First-principles data

Sc2CuSe4 (I41/amd), Cl substituting for Se, 1 in 16 / r2SCAN / lattice constant a: 7.705 angstrom / lattice constant c: 10.92 angstrom / ⟨d_NN⟩ (dopant site, 4-fold coordination): 2.771 angstrom / atomic volume change ΔΩ/Ω_0: 0.585 %
SrGa2O4 (Ama2) / DD-RSH-CAM / calculated widest band gap in the vicinity of the Fermi level: 6.535 eV / calculated energy gap between occupied and unoccupied states: 6.535 eV; vs observed: SrGa2O4 (phase not stated): optical gap = 4.7 eV (optical absorption)
monoclinic InAlGaP2As (No. 5) / PBEsol (remark: doubtful) / static dielectric constant κ: 13.2
In2Al5Sb7 (I-4m2), neutral Sb vacancy (site 4 of 4), 28-atom cell, from the pure elements / PBEsol / ΔE_f: 2.84 eV
tetragonal Ti5TaCo4(110) (No. 123), 4.2 Å film / r2SCAN (remark: doubtful) / workfunction: 4.16 eV
monoclinic TiPd7 (No. 12), Pd-site Cd (CdPd) (next to 12 Pd), 1 in 28 / r2SCAN+rVV10 / ΔE_sub: -0.92 eV
trigonal MoCrC2 (No. 164), Cr-site Mn (MnCr) (site 1 of 2), 1 in 8 / r2SCAN / lattice constant a: 5.660 angstrom / lattice constant c: 5.444 angstrom / ⟨d_NN⟩ (dopant site, 6-fold coordination): 2.081 angstrom / atomic volume change ΔΩ/Ω_0: -0.301 %
tetragonal YNi4As2 (No. 136), neutral Y vacancy (VY), 28-atom cell, from the pure elements / r2SCAN+rVV10 (remark: doubtful: it includes the strain energy of another functional's geometry) / ΔE_f: 3.91 eV
tetragonal Nb3B2 (No. 127), Nb-site Mn (MnNb) (12-fold site), 4.17% Mn / r2SCAN+rVV10 / N(E) within ~0.4 eV of E_F: 0.305 states/eV per atom
LuCo3 (C2/m), Ni substituting for Co (site 2 of 3), 1 in 27 / PBEsol / lattice constant a: 8.382 angstrom / b: 4.838 angstrom / lattice constant c: 8.398 angstrom / ⟨d_NN⟩ (dopant site, 6-fold coordination): 2.397 angstrom / atomic volume change ΔΩ/Ω_0: -0.007 %
orthorhombic As2Se5 (No. 43), Se-site I (ISe) (next to 1 As and 1 Se), 1 in 20 / M08-SO (remark: doubtful: a missing or small moment may come from starting with too little spin, or none) / calculated widest band gap in the vicinity of the Fermi level: 1.045 eV / calculated energy gap between occupied and unoccupied states: 0.000 eV / total magnetization of the cell: 0.000 μB / maximum site-projected spin moment: 0.000 μB
L12 TiIr3 (No. 221), Ti-site Pt (PtTi), 1 in 8 / TM / ΔE_sub: 3.53 eV
YIr4Ga6, thin film exposing the (001) face, about 9 Å thick (on the ordered crystal's own axes), with Cd for the outermost Ga / mBEEF / N(E) within ~0.2 eV of E_F: 0.647 states/eV per atom
tetragonal Sc2Rh4Pt2B(101) (No. 139), 13.8 Å film / r2SCAN / N(E) within ~0.2 eV of E_F: 0.911 states/eV per atom
tetragonal PtPd4Ni4 (No. 139) / PBEsol / softest optical mode frequency at q = 0 (negative if unstable): 102.1 cm^-1
La3Y2LuO9 (P3m1), neutral O vacancy (next to 4 La), 45-atom cell / r2SCAN / mean radial displacement of the defect's first coordination shell (positive outward): 0.033 angstrom / maximum host-atom displacement: 0.134 angstrom